## a shorted capacitor of tetragonal (P4mm) BaTiO3 (001) between NiO2-ended LaNiO3(001) electrodes, 17 cation planes thick, ending in BaO, cubic perovskite LaNiO3 strained to fit the film, abrupt single-domain model, at the interface that the polarization points away from
r²SCAN+rVV10 results
remark: not checked against measurements
number of contacts per unit area between film Ba and electrode Ni atoms: 25.4 per nm²
closest Ba(film)···Ni(electrode) contact: 3.37 Å
mean separation of film Ba and electrode Ni atoms in contact across the interface: 3.37 Å
number of contacts per unit area between film Ba and electrode La atoms: 6.4 per nm²
closest Ba(film)···La(electrode) contact: 3.74 Å
mean separation of film Ba and electrode La atoms in contact across the interface: 3.74 Å

## sixfold-coordinated site on ScF3(100), reaction Sc(CH3)* + F* + CH4(g) → Sc(CH3)2* + HF(g) at a top Sc atom (originally bonded to 6 F), 1.62 nm² cell
HSE06-D3(BJ)//r²SCAN+rVV10 results
remark: not checked against measurements
ΔE_rxn for the ligand-uptake step: 2.97 eV

## detachment of CH3CH(CH3)NC(CH3)NC(CH3)CH3 from the Cu adatom of Cu(CH3CH(CH3)NC(CH3)NC(CH3)CH3)* on Cu(111), with CH3CH(CH3)NC(CH3)NC(CH3)CH3 remaining on the surface
optB88-vdW//rev-vdW-DF2 results
remark: the same calculation in rev-vdW-DF2 missed its lab check
E_a from the adsorbed reactant: 1.19 eV

## cubic Li3Tl (#225), r2SCAN structure
hybrid DFT (HSE06) results
Fermi velocity averaged over the Fermi surface: 10.3 ×10⁵ m/s

## methylated amorphous SiO2 (a model of SiOCH), with 2.8 Si-CH3 and 1.4 OH per nm², reaction [C4H9O3P]H* + Hf(NMe2)4 → [C4H9O3P]Hf(NMe2)3* + HNMe2 (Hf(NMe2)4 = tetrakis(dimethylamido)hafnium) at a full inhibitor layer of butylphosphonic acid (bound by BuPO3H2 + OH* → PC4H10O3* + H2O; 0.7 per nm²), 1.45 nm² cell, gas at 10 Pa
transition-state theory on optB88-vdW//r²SCAN+rVV10 results
remark: not checked against measurements; from a constrained structure, not a true saddle; one patch of a glass that a learned potential made; the slab may have a lower form; with estimated vibrations
base-10 logarithm of the per-site net rate in s⁻¹ at 150 °C, assuming no competing reactions: 4.1
base-10 logarithm of the per-site net rate in s⁻¹ at 250 °C, assuming no competing reactions: 4.1
base-10 logarithm of the per-site net rate in s⁻¹ at 350 °C, assuming no competing reactions: 3.9

## gas-phase reaction IrCl(cod) → IrCl + cod, cod: 1,5-cyclooctadiene
r²SCAN-D4//PBE0-D3(BJ) results
remark: not checked against measurements; spin-orbit coupling is treated only roughly
bond dissociation enthalpy, ΔH_298: 443.6 kJ mol⁻¹

## Al2O3 on InGaZn4O7 (both amorphous), Al atom (bonded to 5 O at 1.80 to 2.10 Å; 4.1 Å from the defect's centre; 3.1 Å into the amorphous Al2O3 from the interface) at an O vacancy with added 2 H (charge +4; 0.3 Å into the amorphous InGaZn4O7 from the interface) in a stack
r²SCAN ΔSCF on HSE06 geometries results
remark: atoms' shifts narrowly missed their lab check; one small model of the interface; includes a wider rearrangement of the stack; atoms move off their sites; the passivant doesn't stay bonded at the defect; the frozen core made Al's shifts 12% off in test molecules
Al 2p core-level shift with respect to the mean binding energy in the interior of a-Al2O3 without the defect: 1.96 eV

## isolated Be⁰–Sc⁰ atom pair, lowest electronic state found
scalar-relativistic r²SCAN results
E(HOMO) at a distance of 2.2 Å: -3.75 eV